Simulation summary

ωB97M-V//ωB97X-D3(BJ) predicts that the gas-phase dissociation AcOEt⁻ (in loosely held pieces) → OEt + CH3CO⁻ (parent molecule: ethyl acetate) (remark: not checked against measurements; a structure keeps a stray imaginary mode; the ion is at best metastable) has a dissociation energy D_0 of 3.42 eV.

ωB97M-V//ωB97X-D3(BJ) predicts that the gas-phase dissociation ZnMe(CH2SiMe3)⁻ → Zn(CH2SiMe3) + CH3⁻ (remark: not checked against measurements; more diffuse functions might bind the anion more; the ion is at best metastable) has a dissociation energy D_0 of 2.74 eV.

ωB97M-V//ωB97X-D3(BJ) gives the gas-phase dissociation MoCpH(CO)⁺ → MoCpH + CO⁺ (remark: not checked against measurements; a ground state's spin is unsure) a dissociation energy D_0 of 9.23 eV.

ωB97M-V//ωB97X-D3(BJ) gives the gas-phase dissociation ZnCpMe⁻ (rearranged) → ZnCp + CH3⁻ (remark: not checked against measurements; the ion is at best metastable) a dissociation energy D_0 of 2.78 eV.

ωB97M-V//ωB97X-D3(BJ) predicts that the gas-phase dissociation SiFCl2I⁻ → SiCl2I⁻ + F (remark: not checked against measurements) has a dissociation energy D_0 of 4.40 eV.

ωB97M-V//ωB97X-D3(BJ) gives the reaction HOCl⁺(g) → ClO(g) + H⁺(g) (remark: not checked against measurements) a dissociation energy D_0 of 6.48 eV.

ωB97M-V//ωB97X-D3(BJ) gives the gas-phase reaction MoF(OH)⁻ → MoF⁻ + OH (remark: not checked against measurements; a ground state's spin is unsure) a dissociation energy D_0 of 4.16 eV.

ωB97M-V//ωB97X-D3(BJ) predicts that the unimolecular decomposition AsOI₂⁻ → I⁻ + AsOI in vacuum (remark: not checked against measurements) has a dissociation energy D_0 of 1.53 eV.

ωB97M-V//ωB97X-D3(BJ) predicts that the gas-phase dissociation dmamp⁻ → (CH3)2NCH2C(CH3)2 + O⁻ (parent molecule: 1-dimethylamino-2-methyl-2-propoxyl radical) (remark: not checked against measurements) has a dissociation energy D_0 of 4.43 eV.

ωB97M-V//ωB97X-D3(BJ) predicts that the CH₂Cl⁻ + Br dissociation channel of gas-phase CH₂ClBr⁻ (a loose complex of fragments) (remark: not checked against measurements) has a dissociation energy D_0 of 2.89 eV.

ωB97M-V//ωB97X-D3(BJ) predicts that the gas-phase dissociation Ag(O2CH)⁺ → Ag + O2CH⁺ (rearranged) (remark: not checked against measurements) has a dissociation energy D_0 of 1.38 eV.

ωB97M-V//ωB97X-D3(BJ) predicts that the gas-phase dissociation IrI2⁻ → IrI + I⁻ (remark: not checked against measurements) has a dissociation energy D_0 of 3.05 eV.

ωB97M-V//ωB97X-D3(BJ) gives the gas-phase dissociation AlMe(OtBu)⁺ → AlMe + OtBu⁺ (rearranged) (remark: not checked against measurements) a dissociation energy D_0 of 3.05 eV.

ωB97M-V//ωB97X-D3(BJ) predicts that the formation of RuHCl₂⁺ by gas-phase elimination of atomic Cl from the rearranged molecular ion RuHCl₃⁺ (remark: not checked against measurements; a ground state's spin is unsure) has a dissociation energy D_0 of 2.83 eV.

ωB97M-V//ωB97X-D3(BJ) predicts that the gas-phase dissociation B(tBu)Cl2⁻ → B(tBu)Cl + Cl⁻ (remark: not checked against measurements) has a dissociation energy D_0 of 1.84 eV.

ωB97M-V//ωB97X-D3(BJ) predicts that the gas-phase dissociation HfCp2Cl2⁺ → HfCpCl2⁺ + Cp (remark: not checked against measurements) has a dissociation energy D_0 of 2.30 eV.

ωB97M-V//ωB97X-D3(BJ) predicts that the gas-phase dissociation HfBr(NMe2)3⁻ → HfBr(NMe2)2⁻ + NMe2 (remark: not checked against measurements; the ion is at best metastable; a dipole-bound anion wouldn't show in this basis) has a dissociation energy D_0 of 3.40 eV.

ωB97M-V//ωB97X-D3(BJ) gives the gas-phase dissociation ZnEt(nPr)⁺ → Zn(nPr)⁺ + C2H5 (remark: not checked against measurements) a dissociation energy D_0 of 1.54 eV.

ωB97M-V//ωB97X-D3(BJ) predicts that the gas-phase dissociation W(PF3)2⁻ → W(PF3) + PF3⁻ (remark: not checked against measurements; a ground state's spin is unsure) has a dissociation energy D_0 of 4.00 eV.

ωB97M-V//ωB97X-D3(BJ) predicts that the gas-phase dissociation BH(NHMe)2⁺ → B(NHMe)2⁺ + H (remark: not checked against measurements) has a dissociation energy D_0 of 1.60 eV.

ωB97M-V//ωB97X-D3(BJ) gives the gas-phase dissociation GaMe(NH2)⁺ → Ga(NH2)⁺ + CH3 (remark: not checked against measurements) a dissociation energy D_0 of 3.33 eV.

ωB97M-V//ωB97X-D3(BJ) predicts that SiFBr₂⁻ formation by gas-phase elimination of atomic I from SiFBr₂I⁻ (remark: not checked against measurements) has a dissociation energy D_0 of 1.32 eV.

ωB97M-V//ωB97X-D3(BJ) gives the gas-phase dissociation NbFCl⁻ → NbCl + F⁻ (remark: not checked against measurements; a ground state's spin is unsure) a dissociation energy D_0 of 4.36 eV.

ωB97M-V//ωB97X-D3(BJ) predicts that the gas-phase dissociation Ni(MeCp)H⁻ → Ni(MeCp)⁻ + H (remark: not checked against measurements; the double hybrid and the other functionals disagree; a ground state's spin is unsure) has a dissociation energy D_0 of 3.42 eV.

ωB97M-V//ωB97X-D3(BJ) gives F loss from gas-phase CH₃CHF⁺ to give rearranged CH₃CH⁺ (parent molecule: 1-fluoroethyl radical) (remark: not checked against measurements) a dissociation energy D_0 of 4.66 eV.

ωB97M-V//ωB97X-D3(BJ) predicts that the gas-phase dissociation Si(vinyl)Cl2⁻ → Si(vinyl)Cl⁻ + Cl (remark: not checked against measurements) has a dissociation energy D_0 of 4.51 eV.

ωB97M-V//ωB97X-D3(BJ) gives the reaction MoCl₂Br₂⁺(g) → MoCl₂Br(g) + Br⁺(g) (remark: not checked against measurements) a dissociation energy D_0 of 5.55 eV.

ωB97M-V//ωB97X-D3(BJ) gives S⁺ formation from PS⁺ by P loss in the gas phase (remark: not checked against measurements; unsure, as CCSD(T) disagrees) a dissociation energy D_0 of 7.16 eV.

ωB97M-V//ωB97X-D3(BJ) predicts that the gas-phase dissociation Ta(NEt)Cl3⁻ → Ta(NEt)Cl2 + Cl⁻ (remark: not checked against measurements) has a dissociation energy D_0 of 2.52 eV.

ωB97M-V//ωB97X-D3(BJ) gives the gas-phase dissociation Bi(vinyl)2⁺ → Bi(vinyl) + C2H3⁺ (remark: not checked against measurements) a dissociation energy D_0 of 3.68 eV.

ωB97M-V//ωB97X-D3(BJ) gives the gas-phase dissociation PtO⁺ → Pt + O⁺ (remark: not checked against measurements; includes a large, rough spin-orbit shift; may be wrong, to judge by measurements; a ground state's spin is unsure) a dissociation energy D_0 of 7.83 eV.

ωB97M-V//ωB97X-D3(BJ) predicts that the gas-phase dissociation AcOEt⁻ (in loosely held pieces) → OEt⁻ + CH3CO (parent molecule: ethyl acetate) (remark: not checked against measurements; the ion is at best metastable) has a dissociation energy D_0 of 2.27 eV.